First-principles data

formula  system  functional  remark  formation energy at the electrode's Fermi level (against double hcp La and hcp Ti) [eV]
La on Ti's site in a stack of amorphous HfO2 and amorphous SiO2 between TiN(001) electrodes with 1.7 more O per nm²  0.6 Å from the electrode's outer plane at interface 1 (with the amorphous HfO2), at a site bonded to 5 N + 1 O, 8.6×10¹³ per cm²  LAK  one site in one model; not checked against measurements  3.32